DFT results

Q: What does r²SCAN on HSE06 geometries give for B on C's site in 4H-SiC (P63mc) (4H polytype, charge 0, spin 1/2, on the quasi-cubic site of C, about C1 symmetry, nucleus: C with 4 Si at 1.87 to 1.89 Å, 3.07 Å from the atom with the most spin)?
A: The net spin on the atom (in its Voronoi cell) is 0.026 electrons.

Task: estimate the HSE result for the (B_{Si}–Cr_{i}) defect complex in Si (silicon) (charge 0, spin 5/2, about C3v symmetry, nucleus: Si with 4 Si at 2.35 to 2.36 Å, 4.61 Å from the atom with the most spin, mean of 3 alike).
Answer: net spin on the atom (in its Voronoi cell) 0.009 electrons, net s spin on the atom (in its PAW sphere) 0.002 electrons, net p spin on the atom (in its PAW sphere) 0.001 electrons and net d spin on the atom (in its PAW sphere) 0.001 electrons

Q: What does PBEsol on HSE06 geometries give for N_{i} in m-hafnium oxide (charge 0, spin 1/2, about C1 symmetry, nucleus: Hf with 7 O at 2.07 to 2.30 Å and 1 N at 2.21 Å, 2.21 Å from the atom with the most spin)?
A: The net spin on the atom (in its Voronoi cell) is -0.005 electrons.

Q: What does HSE give for the (C_{Si}–V_{Si}) defect complex in β-silicon nitride (charge 0, spin 1, about C1 symmetry, nucleus: Si with 4 N at 1.70 to 1.80 Å, 1.7 Å from the atom with the most spin) (remark: the ground state is unsure)?
A: The net spin on the atom (in its Voronoi cell) is 0.003 electrons, the net s spin on the atom (in its PAW sphere) is -0.004 electrons, the net p spin on the atom (in its PAW sphere) is -0.006 electrons and the net d spin on the atom (in its PAW sphere) is 0.009 electrons.